Simulation summary

1. amorphous In-Ga-Zn oxide (In:Ga:Zn = 5:1:3), 13 O atoms (those within 4 Å of the defect) at an O vacancy (charge 0; the missing O was bonded to 2 In and 2 Zn; nearest metals Zn at 1.5 Å, In at 1.9 Å, In at 2.0 Å, Zn at 2.9 Å and Zn at 3.5 Å): r2SCAN (remark: not checked against measurements; a learned potential made the glass; the structure isn't a minimum in HSE06) mean initial-state ΔEB(O 1s) relative to the same atoms with no defect -0.02 eV
2. H interstitial near the interface of SiO2 on both c-plane faces of 4H-SiC (model no. 3), interface 1, 4H-SiC(0001) (Si face) against a-SiO2, site 5.0 Å into the SiO2, nearest neighbours 1 O for charge +1 and 1 Si for charge -1: r2SCAN (remark: one site in one model; a metastable level in HSE06; the same calculation in HSE06 missed its lab check) position of the +1/0 charge transition level relative to the valence-band maximum of 4H-SiC 2.13 eV, position of the 0/-1 charge transition level relative to the valence-band maximum of 4H-SiC 1.01 eV
3. β-Si3N4(0001) covered with NH2 (6.0 nm⁻²) and NH (6.0 nm⁻²), band of the C-C stretch of CH bonded to two C and Ru (mixed with the bend of CH bonded to two C and Ru; the higher in wavenumber of 2 such; 2 modes per cell) at the reacting site after the step N-H* + RuCp2 → N-Ru(C5H5)* + CpH, cell area 1.5 nm²: r2SCAN+rVV10 (remark: not checked against measurements; the product may have lower forms) IR intensity per cell from the dynamic dipole normal to the surface 1.0 km/mol
4. InAlP2 (P-4m2) with Se on 6.25% of the P sites (1.4×10²¹ cm⁻³), ordered alloy, periodic array of neutral dopants, at the undoped r2SCAN lattice, no spin-orbit coupling: r2SCAN (remark: not checked against measurements) number of conduction electrons per impurity atom 1
5. As vacancy near the Al2O3/Ga-terminated GaAs(001) interface, 7.6 Å from interface 1 toward the GaAs bulk, top cation-terminated (001) GaAs/Al2O3 boundary, bonds to 4 Ga: HISS (remark: one site in one model; the defect moves or rebonds away from this site; not converged with the cell's size; the same calculation in HSE06 missed its lab check) effective correlation energy U for defect charge q = -1 0.46 eV, effective correlation energy U for defect charge q = -2 -0.73 eV
6. short-circuited TiN(111)/Pca2_1-Hf0.5Zr0.5O2(001)/TiN(111) heterostructure with each electrode terminated by its N plane, 8 cation planes thick, ordered alloy, rock-salt TiN strained to fit the film, abrupt single-domain model, polarization counted from cubic fluorite, at the interface that the polarization points toward: r2SCAN+rVV10 (remark: not checked against measurements; an electrode reconstructed; the film reconstructed here) areal number density of film Zr to electrode N contacts 7.6 per nm², minimum d(Zr–N) across the interface (film Zr, electrode N) 2.29 angstrom, interatomic distance averaged over Zr(film)···N(electrode) contacts 2.59 angstrom, areal number density of film Zr to electrode Ti contacts 11.4 per nm², minimum d(Zr–Ti) across the interface (film Zr, electrode Ti) 3.13 angstrom, interatomic distance averaged over Zr(film)···Ti(electrode) contacts 3.51 angstrom
7. B3-type GaN with cation-site occupancies of 4.17% Be and 4.17% Zr, zero pressure, one Ga44Be2Zr2N48 SQS: r2SCAN+rVV10 cell volume per cation 22.65 Å^3
8. HfSiO4 (space group I41/amd), P on Si's site next to Si on Hf's site, in its lowest form at each charge: HSE06 (remark: the supercell may bias an open shell's anisotropy; not checked against measurements) lowest eigenvalue of the elastic dipole tensor in charge state 0 (positive for lattice expansion) -7.2 eV, intermediate eigenvalue of the elastic dipole tensor in charge state 0 (positive for lattice expansion) -2.2 eV, highest principal component of the elastic dipole tensor, P_max (charge state 0, positive for expansion of the host) 4.8 eV
9. (101) face of α-cristobalite (SiO2) bearing 4.9 single silanols (≡Si–OH) per square nanometre, reaction O-SiMe2Cl* + NH3 → O-SiMe2(NH2)* + HCl (co-reactant's ligand exchange; following O-H* + SiMe2Cl2 → O-SiMe2Cl* + HCl; the grafted Si is bonded to one O of the surface), 1.63 nm² supercell: transition-state theory on HSE06-D3(BJ)//r2SCAN+rVV10 with a CCSD(T) cluster correction (remark: r2SCAN+rVV10 missed its lab check on barriers; a higher saddle may lie on the way; the products lie above the transition state) decadic logarithm of the rate of passage over the barrier (s⁻¹ per empty site) starting from gas at 1 Torr and 100 °C -3.4, decadic logarithm of the rate of passage over the barrier (s⁻¹ per empty site) starting from gas at 1 Torr and 200 °C -2.5, decadic logarithm of the rate of passage over the barrier (s⁻¹ per empty site) starting from gas at 1 Torr and 300 °C -1.9, decadic logarithm of the rate of passage over the barrier (s⁻¹ per empty site) starting from gas at 1 Torr and 400 °C -1.4, log10 surface reaction rate constant (s⁻¹, from the adsorbed state, 100 °C) -1.0, log10 surface reaction rate constant (s⁻¹, from the adsorbed state, 200 °C) 1.6
10. a 3-atom Mo cluster on TiN(111), with a full layer of NH in the places of the next N, unreacted with the surface: RPBE (remark: the same calculation in r2SCAN+rVV10 missed its lab check; rests on an intact structure that is metastable against reacting with the surface; an idealized termination) energy of the non-flat (heaped or upright) geometry referenced to the flat-lying geometry -0.67 eV
11. glassy SnO2, reaction Sn-O + NH3 → Sn-NH2 + H-O of one molecule with one Sn-O bond, at a typical 2.06 Å bond making Sn–O–Sn angles of 119° and 131°, target Sn bonded to 5 O, leaving O to 3 Sn: transition-state theory on r2SCAN+rVV10 (remark: not checked against measurements; a learned potential made the glass; other bonds change too; may be several orders of magnitude too high; the search is unsure in glasses with a metal; no tunnelling or back reaction) decadic logarithm of the rate coefficient in s⁻¹ for a molecule in the site neighbouring the bond at 25 °C 2.8, log10 of the rate in s⁻¹, normalized per bond, at the equilibrium gas loading for 1 bar and 25 °C -40.7
12. monoclinic hafnium oxide, La_Hf–H_i pair, charge +1, C1 symmetry, atom: the defect's H, with 1 O, 1 Hf and 1 La as neighbours: r2SCAN H...O separation to the closest acceptor toward which the O-H bond is directed 1.84 angstrom, donor–acceptor distance d(O···O) for the closest acceptor faced by O–H 2.51 angstrom, O–H···O bond angle for the closest acceptor that O–H points towards 123 °